Simulation summary

The reaction [C4H9S]* + MoCl5 → Cl* + [C4H9S]MoCl4 at a full inhibitor layer of butanethiol (bound by BuSH → C4H9S* + H*; 3.6 per nm²) on bare Si-Co-Si-terminated CoSi2(111) surface (1.10 nm² cell) was studied in r2SCAN+rVV10, where its r‡(Mo–S) for the reacting atoms equals 2.60 Å, its r‡(Mo–Cl) for the reacting atoms equals 3.37 Å and its r‡(Cl–Si) for the reacting atoms equals 3.28 Å.